orthorhombic ordered Ta0.5Nb0.5W2 (space group Cmmm, No. 65), 1 + 1 superlattice by vdW-DF-C09 → E_form -0.07 eV atom⁻¹
tetragonal ordered AlSb0.5As0.5 (space group P-4m2, No. 115), 1 + 1 superlattice by MS2 → E_form -0.38 eV atom⁻¹
monoclinic CuNiInSb (space group P21, No. 4), 2 + 2 superlattice by DFT-PBEsol → E_form 0.00 eV atom⁻¹
Hf2TaNbC2N2 (space group R3m), 1 + 1 superlattice by RPBE (remark: doubtful: it includes the strain energy of another functional's geometry) → E_form -1.04 eV atom⁻¹
orthorhombic ScVSi2 (space group Pmn21, No. 31) by PET-OMAD-S (machine-learned potential) → E_form -0.66 eV atom⁻¹
tetragonal Ti2CoCu (space group P4/nmm, No. 129) by DFT-PBEsol (remark: doubtful: it includes the strain energy of another functional's geometry) → E_form -0.13 eV atom⁻¹
GaSb (gallium(III) antimonide), nanosheet by DFT (LDA) → E_form 0.20 eV atom⁻¹
orthorhombic LaYRh2As2 (space group Imm2, No. 44), 1 + 1 superlattice by PET-OMat-S (machine-learned potential) → E_form -1.09 eV atom⁻¹
WTeSe (space group P63mc) by DFT (LDA) → E_form -0.32 eV atom⁻¹
Na2BiSbS3Se (space group Pmm2), 2 + 2 superlattice by PET-OMAD-S (machine-learned potential) → E_form -0.69 eV atom⁻¹
monoclinic ordered Mg0.25Zn0.25Cd0.5Se (space group Pm, No. 6), 1 + 1 superlattice by DFT-PBE → E_form -0.78 eV atom⁻¹
trigonal InGa2P3 (space group P3m1, No. 156) by DFT-PBEsol → E_form -0.31 eV atom⁻¹